Q: What does LDA give for tetragonal Ir₄MnY₂As₃ (space group P-4m2, #115) (remark: not the ground state)?
A: The net magnetization is 0.17 μB/atom.

Task: estimate the mBJ result for rhombohedral lanthanum chromium oxide (biaxial ε_∥ = -3%, (10-10) plane).
Answer: net magnetization 0.00 μB/atom

Task: estimate the BEEF-vdW result for CaFeSi2 (space group Cmcm) (at 10 GPa).
Answer: net magnetization 0.00 μB/atom

Q: What does HSE06 give for orthorhombic Cu₃Ni₂Co₂ (space group Imm2, #44) (uniaxial strain ε = -1.5% along [001])?
A: The net magnetization is 0.79 μB/atom.

Task: estimate the GGA-PBEsol result for tetragonal NiFe₂Mn (space group P4/mmm, #123) (biaxial ε_∥ = +0.8%, (001) plane) (remark: doubtful).
Answer: net magnetization 0.73 μB/atom

Task: estimate the r²SCAN result for MnCr2GeS6 (space group R3) (R3 order with 38% unlike pairs).
Answer: net magnetization 1.07 μB/atom

Task: estimate the MS1 result for CrPt2 (space group I4/mmm).
Answer: net magnetization 0.00 μB/atom

Q: What does AM05 give for monoclinic NbVO₄ (space group P2₁/m, #11) (sheared by +4.5% between the [001] and [100] axes)?
A: The net magnetization is 0.32 μB/atom.

Q: What does HSE06 give for tetragonal TaRuPb₂O₆ (space group P4/mmm, #123)?
A: The net magnetization is 0.10 μB/atom.

Q: What does r²SCAN give for trigonal Cu₂AgCo₃ (space group P3m1, #156)?
A: The net magnetization is 0.91 μB/atom.

Task: estimate the HSEsol result for cubic PuGe₃ (space group Pm-3m, #221) (remark: not the ground state).
Answer: net magnetization 0.00 μB/atom

Q: What does AM05 give for monoclinic Fe₂TaAl₅Ti (space group Cm, #8)?
A: The net magnetization is 0.20 μB/atom.

Q: What does rev-vdW-DF2 give for trigonal Ce₂GeCl₂ (space group P-3m1, #164) (at p = 2 GPa)?
A: The net magnetization is 0.36 μB/atom.

Task: estimate the LDA+SOC result for cubic HgV (space group Pm-3m, #221) (remark: not the ground state).
Answer: net magnetization 0.46 μB/atom

Task: estimate the r²SCAN result for trigonal FeBaSbO₆ (space group P312, #149).
Answer: net magnetization 0.33 μB/atom

Task: estimate the r²SCAN result for Ba2SrRuO6 (space group R-3).
Answer: net magnetization 0.20 μB/atom

Task: estimate the HSEsol result for monoclinic FeRuTi₂O₆ (space group Cm, #8).
Answer: net magnetization 0.40 μB/atom

Task: estimate the GGA-PBEsol result for orthorhombic Fe₃Sr₂O₅ (space group Cmmm, #65) (ferromagnetically ordered).
Answer: net magnetization 0.90 μB/atom

Task: estimate the r²SCAN result for Pt2Ni3 (space group I4/mmm).
Answer: net magnetization 0.62 μB/atom

Task: estimate the HSE06 result for trigonal MnScCsBr₆ (space group P312, #149).
Answer: net magnetization 0.56 μB/atom

Task: estimate the r²SCAN result for tetragonal In₃NiMn₂ (space group P4/mmm, #123) (biaxial ε_∥ = +3%, (110) plane).
Answer: net magnetization 1.16 μB/atom

Task: estimate the v2-sregTM result for tetragonal AlIn₂Mn₅ (space group I4/mmm, #139).
Answer: net magnetization 1.28 μB/atom

Q: What does r²SCAN give for monoclinic HfTi₂CrC₂N₂ (space group Cm, #8) (Cm atomic arrangement with 29% mixed pairs)?
A: The net magnetization is 0.30 μB/atom.

Q: What does GGA-PBEsol give for tetragonal Fe₄RuV₅ (space group P4/mmm, #123)?
A: The net magnetization is 0.36 μB/atom.